| Crystal | Symmetry | Theory | Result |
|---|---|---|---|
| InZn2Au2 | P4/mbm | r²SCAN | electron occupation of the 5d subshell per gold atom 9.7; occupied Au 5d band center relative to the Fermi level -5.12 eV; electron occupation of the 3d subshell per zinc atom 10; occupied Zn 3d band center relative to the Fermi level -7.82 eV; electron occupation of the 5s subshell per indium atom 1.4; occupied In 5s band center relative to the Fermi level -5.31 eV |
| Mg8AgIn2 | P4/mmm | r²SCAN | average volume per atom 22.4 A^3/atom |
| LiMn3Se2S4 | P-3m1 | HSE | calculated band gap in one spin channel 1.44 eV |
| Cu10Si3 | P63/m | r²SCAN | unscreened Drude plasma energy 6.07 eV; lowest plasmon energy 15.89 eV; plasmonic quality factor −ε_1/ε_2 at 633 nm 0.20; solar absorptivity of the opaque material 35 %; luminous transmittance of a 10 nm thick film 22 %; spectral extent of optical hyperbolicity 0.00 eV |
| Sc4Mg3In2 | P-3m1 | r²SCAN | real part ε_1 of the complex permittivity for 633 nm light -5.6; imaginary part of the dielectric function at 633 nm 17 |
| MnCd2MgTe4 | Pmm2 | r2SCAN+SOC | magnetic anisotropy constant K 0.029 MJ/m³; magnetocrystalline energy 0.048 meV per magnetic atom |
| RuSmAsO | P4/nmm | r²SCAN | unscreened Drude plasma energy 2.74 eV; smallest eigenvalue of the unscreened plasma frequency tensor 0.36 eV; lowest plasmon energy 16.46 eV; solar absorptivity of the opaque material 61 %; luminous transmittance of a 10 nm thick film 26 %; spectral extent of optical hyperbolicity 0.32 eV |
| NaIn2PaBr8 | P2/m | r2SCAN+rVV10 | mean Na Bader volume 10.2 Å³; mean In Bader volume 30.6 Å³; mean Pa Bader volume 19.1 Å³; mean Br Bader volume 41.5 Å³ |
| NH4HCO3 | Pccn | r2SCAN+rVV10 | bulk/shear modulus ratio 3.37; longitudinal sound velocity v_L 4.59 km/s; transverse speed of sound 2.12 km/s; average sound velocity 2.38 km/s; Θ_D 355 K; minimum lattice thermal conductivity 1.2 W/m-K |
| Ti2RhIr | Cmmm | r²SCAN | colour parameter L* 77; a* (CIELAB colour) 3; CIE 1976 b* coordinate 0.00; CIELAB chroma C* 3 |
| BiCu3Pd4 | P4/mmm | r²SCAN | ΔE_f -0.14 eV atom⁻¹ |
| Sc2PdGa2 | P4/mbm | r²SCAN | imaginary part of the interband dielectric function at 0.5 eV 28; imaginary part of the interband dielectric function at 0.75 eV 43; imaginary part of the interband dielectric function at 1 eV 40; imaginary part of the interband dielectric function at 1.25 eV 22; imaginary part of the interband dielectric function at 1.5 eV 18; imaginary part of the interband dielectric function at 2 eV 20 |